First-principles data

α-cristobalite SiO2(101) with 4.9 NH2 per nm², O atom (bonded to N and Si of the surface) of reacted atomic O (turned into H2NO (with NH2 from the slab, on Si)), coverage 0.61 per nm²; PBEsol ΔSCF on r²SCAN+rVV10 geometries (remark: its lab check passed, but had no case like this; one of several forms of this termination; the surface is metastable, as it has a lower form; other products may be lower); core-level O 1s binding energy (from the vacuum level of the adsorbate-free surface, calibrated to one measured line) 537.23 eV; core-level O 1s binding-energy shift (relative to the substrate's own line) 0.88 eV
clean β-Ga2O3(010) surface, surface O atom (bonded to 2 Ga, and to W of the adsorbate; 0.2 Å below the adsorbate-free surface's top heavy atom) beside reacted WF6 (split into F5W (on Ga and O) and F (on Ga)), coverage 0.73 per nm²; PBEsol ΔSCF on r²SCAN+rVV10 geometries (remark: its lab check passed, but had no case like this; the surface is metastable, as it has a lower form; other products may be lower); core-level O 1s binding energy (from the vacuum level of the adsorbate-free surface, calibrated to one measured line) 537.14 eV; core-level O 1s binding-energy shift (relative to the substrate's own line) 0.72 eV
bare r-SnO2(110) (rutile phase), O atom (in C5H7O2; bonded to C, and to Sn of the surface; one of 2 alike) of reacted acetylacetone (enol) (split into C5H7O2 (on Sn) and H (on O)), coverage 0.78 per nm²; HSE06 ΔSCF on r²SCAN+rVV10 geometries (remark: its lab check passed, but had no case like this; other products may be lower); core-level O 1s binding energy (from the vacuum level of the adsorbate-free surface, calibrated to one measured line) 537.76 eV; core-level O 1s binding-energy shift (relative to the substrate's own line) 0.76 eV
bare monoclinic HfO2(001), surface O atom (bonded to 2 Hf; 0.2 Å below the adsorbate-free surface's top heavy atom) beside intact adsorbed Hf(NMe2)4, coverage 0.95 per nm²; r²SCAN ΔSCF on r²SCAN+rVV10 geometries (remark: its lab check passed, but had no case like this; the surface is metastable, as it has a lower form; partly dissociated, with a bond stretched by over 18%; includes a rearrangement of the slab); core-level O 1s binding energy (from the vacuum level of the adsorbate-free surface, calibrated to one measured line) 534.99 eV; core-level O 1s binding-energy shift (relative to the substrate's own line) -1.05 eV; initial-state part of the O 1s shift (relative to the substrate's own line) -0.99 eV; final-state (screening) part of the O 1s shift (relative to the substrate's own line) -0.06 eV
OH-terminated m-ZrO2(-111) (4.5 bridging OH nm⁻²), O atom (bonded to C, and to Zr of the surface) of intact adsorbed butanal, coverage 0.75 per nm²; PBEsol ΔSCF on r²SCAN+rVV10 geometries (remark: its lab check passed, but had no case like this; a bond of the surface opens); core-level O 1s binding energy (from the vacuum level of the adsorbate-free surface, calibrated to one measured line) 535.50 eV; core-level O 1s binding-energy shift (relative to the substrate's own line) 0.67 eV
bare GaAs(110), O atom (bonded to 2 H, and to Ga of the surface) of intact adsorbed H2O, coverage 0.74 per nm²; r²SCAN ΔSCF on r²SCAN+rVV10 geometries (remark: its lab check passed, but had no case like this); core-level O 1s binding energy (from the vacuum level of the adsorbate-free surface, calibrated to one measured line) 538.59 eV
TiN(001)–amorphous Al2O3–TiN(001) junction with O added at an areal density of 5.2 nm⁻², O atom (bonded to 3 Al at 1.73 to 1.90 Å; 2.8 Å from the defect's centre; 3.5 Å into the amorphous Al2O3 from the electrode's outer plane) at interstitial O (1.7 Å into the amorphous Al2O3 from the electrode's outer plane) in a stack; LAK ΔSCF on r²SCAN geometries (remark: atoms' shifts narrowly missed their lab check; one small model of the interface; the stack has a lower, rebuilt form; includes a wider rearrangement of the stack; atoms move off their sites; the oxide's binding energies are probably too high); core-level O 1s binding energy (from the Fermi level, calibrated to one measured line) 530.53 eV
adsorbate-free Mo(110), O atom (bonded to C and Ti, and to Mo of the surface; one of 2 alike) of intact adsorbed Ti(OiPr)4, coverage 0.65 per nm²; RPBE ΔSCF on r²SCAN+rVV10 geometries (remark: its lab check passed, but had no case like this); core-level O 1s binding energy (from the Fermi level, calibrated to one measured line) 531.64 eV
bare Si0.5Ge0.5(100), with buckled dimers (p(2×2)), O atom (bonded to 2 Si of the surface) of reacted O2 (split into O (on Si) and O (on Ge and Si)), coverage 0.82 per nm²; PBEsol ΔSCF on r²SCAN+rVV10 geometries (remark: one random arrangement of the alloy; other products may be lower); core-level O 1s binding energy (from the vacuum level of the adsorbate-free surface, calibrated to one measured line) 535.82 eV
fluorinated wurtzite ZnO(10-10) slab, 11.9 F per nm², surface O atom (bonded to 3 Zn, and to Zr of the adsorbate; 1.7 Å below the adsorbate-free surface's top heavy atom) beside reacted ZrCl4 (split into Cl3F2Zr (with F2 from the slab, on O and Zn) and Cl (on Zn)), coverage 0.75 per nm²; r²SCAN ΔSCF on r²SCAN+rVV10 geometries (remark: its lab check passed, but had no case like this; the surface is metastable, as it has a lower form; other products may be lower); core-level O 1s binding energy (from the vacuum level of the adsorbate-free surface, calibrated to one measured line) 537.49 eV; core-level O 1s binding-energy shift (relative to the substrate's own line) 0.31 eV; initial-state part of the O 1s shift (relative to the substrate's own line) 0.11 eV; final-state (screening) part of the O 1s shift (relative to the substrate's own line) 0.20 eV
hydroxylated hexagonal La2O3(0001), with 10.0 OH per nm², surface O atom (bonded to H and 2 La, and to Al of the adsorbate; 0.2 Å above the adsorbate-free surface's top heavy atom) beside the adsorbed product of the step O-H* + AlMe3 → O-AlMe2* + CH4, coverage 0.83 per nm²; PBEsol ΔSCF on r²SCAN+rVV10 geometries (remark: its lab check passed, but had no case like this; one of several forms of this termination; the surface is metastable, as it has a lower form; the product may have lower forms; a little less sure, as it converged slowly); core-level O 1s binding energy (from the vacuum level of the adsorbate-free surface, calibrated to one measured line) 535.41 eV
β-Si3N4(0001) with 6.0 OH and 6.0 NH per nm², surface O atom (bonded to H and Si, and to Al of the adsorbate; donating an H bond to N; 0.1 Å below the adsorbate-free surface's top heavy atom) beside intact adsorbed AlMe3, coverage 0.67 per nm²; PBEsol ΔSCF on r²SCAN+rVV10 geometries (remark: its lab check passed, but had no case like this; the surface is metastable, as it has a lower form); core-level O 1s binding energy (from the vacuum level of the adsorbate-free surface, calibrated to one measured line) 538.37 eV
Y2O3(111) (bixbyite, fluorinated, bridging F at 3.1 nm⁻²), surface O atom (bonded to H and 3 Y; 0.6 Å below the adsorbate-free surface's top heavy atom) beside reacted acetylacetone (enol) (split into C5H7O2 (on Y) and H (on O)), coverage 0.52 per nm²; HSE06 ΔSCF on r²SCAN+rVV10 geometries (remark: its lab check passed, but had no case like this; other products may be lower); core-level O 1s binding energy (from the vacuum level of the adsorbate-free surface, calibrated to one measured line) 536.42 eV; core-level O 1s binding-energy shift (relative to the substrate's own line) 2.50 eV
amorphous Ta2O5 with 4.7 OH per nm², O atom (bonded to Mo) of intact adsorbed MoO2Cl2, coverage 0.79 per nm²; PBEsol ΔSCF on r²SCAN+rVV10 geometries (remark: its lab check passed, but had no case like this; one small patch, and a learned potential made the glass; the surface is metastable, as it has a lower form); core-level O 1s binding energy (from the vacuum level of the adsorbate-free surface, calibrated to one measured line) 536.13 eV; core-level O 1s binding-energy shift (relative to the substrate's own line) 0.79 eV
amorphous Al2O3 with 7.2 F per nm², surface O atom (bonded to 3 Al; 3.7 Å below the adsorbate-free surface's top heavy atom) beside intact adsorbed AlMe2(OiPr), coverage 0.90 per nm²; PBEsol ΔSCF on r²SCAN+rVV10 geometries (remark: its lab check passed, but had no case like this; one small patch, and a learned potential made the glass; the surface is metastable, as it has a lower form; a bond of the surface opens); core-level O 1s binding energy (from the vacuum level of the adsorbate-free surface, calibrated to one measured line) 537.51 eV; core-level O 1s binding-energy shift (relative to the substrate's own line) -0.23 eV
(111)-oriented bixbyite In2O3 with a bare surface, surface O atom (bonded to 3 In, and to C of the adsorbate; 0.2 Å above the adsorbate-free surface's top heavy atom) beside intact adsorbed hexafluoroacetylacetone (enol), coverage 0.56 per nm²; PBEsol ΔSCF on r²SCAN+rVV10 geometries (remark: its lab check passed, but had no case like this); core-level O 1s binding energy (from the vacuum level of the adsorbate-free surface, calibrated to one measured line) 536.61 eV; core-level O 1s binding-energy shift (relative to the substrate's own line) 1.50 eV
bare AlN(10-10), O atom (in C6O5W; bonded to C, and to Al of the surface; O-C 1.28 Å, O-surface Al 1.90 Å) of reacted W(CO)6 (split into C6O5W (on Al and N) and O (on Al)), coverage 1.08 per nm²; HSE06 ΔSCF on r²SCAN+rVV10 geometries (remark: its lab check passed, but had no case like this; other products may be lower); core-level O 1s binding energy (from the vacuum level of the adsorbate-free surface, calibrated to one measured line) 536.87 eV
Si(111) surface with each topmost Si atom capped by one OH, surface O atom (bonded to H and Si, and to Zr of the adsorbate; donating an H bond to Cl; level with the adsorbate-free surface's top heavy atom) beside reacted ZrCl4 (split into Cl3Zr (on O) and Cl (with no bond to the surface)), coverage 0.87 per nm²; HSE06 ΔSCF on r²SCAN+rVV10 geometries (remark: its lab check passed, but had no case like this; an idealized termination; other products may be lower); core-level O 1s binding energy (from the vacuum level of the adsorbate-free surface, calibrated to one measured line) 536.43 eV
Ru(0001) fully covered with fcc-site H, O atom (bonded to C and Si; one of 3 alike) of intact adsorbed (3-aminopropyl)triethoxysilane, coverage 0.63 per nm²; PBEsol ΔSCF on r²SCAN+rVV10 geometries (remark: its lab check passed, but had no case like this; at best metastable, as a reacted form is lower; the hole is probably overscreened in this small cell); core-level O 1s binding energy (from the Fermi level, calibrated to one measured line) 532.74 eV